Computed values

alpha-aluminum(III) oxide (R-3c), Zr–Ca defect pair (Zr_Al–Ca_Al), spin-1 center in the +2 charge state, symmetry close to C1
functional: DFT-HSE06
total net spin on aluminum atoms: -0.03 electrons
total net spin on calcium atoms: 0.03 electrons
total net spin on oxygen atoms: 2.00 electrons
total net spin on zirconium atoms: 0.00 electrons

C-type yttrium sesquioxide, H–Al defect pair (H_i–Al_Y), q = 0, S = 1/2, 6-fold coordinated Y site with a mean O–Y distance of 2.28 Å, approximate C1 symmetry
functional: PBEsol on HSE06 geometries
remark: this charge is never the stable one
total net spin on aluminum atoms: 0.00 electrons
total net spin on hydrogen atoms: 0.49 electrons
total net spin on oxygen atoms: 0.47 electrons
total net spin on yttrium atoms: 0.04 electrons

aluminium nitride, Zn–Ge defect pair (Zn_Al–Ge_Al), defect charge -1, electron spin 1/2, point symmetry ~C1
functional: DD-PBE0 on HSE06 geometries
remark: this charge is never the stable one
total net spin on aluminum atoms: 0.18 electrons
total net spin on germanium atoms: 0.28 electrons
total net spin on nitrogen atoms: 0.54 electrons
total net spin on zinc atoms: 0.00 electrons